* slab model of the orthorhombic Pca21 ZrO₂ (101) surface (free-standing, 8 cation layers), polar c axis, coverage of 5 H₂O per 37 Å² on each face: PBEsol on r²SCAN+rVV10 geometries (remark: not checked against measurements; includes the effect of the field from its faces' net charge; it may have no barrier to the lower form; only metastable) surface excess energy per unit area relative to the parent crystal and gaseous H₂O at 0 K, averaged over both sides -0.749 J m-2, energy with respect to the bulk monoclinic (P21/c) phase and isolated H₂O at 0 K -164.3 meV per cation
* a free-standing (001) film of 6 cation layers cut from tetragonal (P42/nmc) HfO2, indexed on a 3.6 × 3.6 × 5.2 Å cell, with 2 H2O taken up on each face per 25 Å² cell: PBEsol on r²SCAN+rVV10 geometries (remark: not checked against measurements; the film left that phase as it relaxed, and what it became depends on the search) surface excess energy per unit area relative to the parent crystal and gaseous H₂O at 0 K, averaged over both sides -0.572 J m-2, energy with respect to the bulk monoclinic (P21/c) phase and isolated H₂O at 0 K -16.3 meV per cation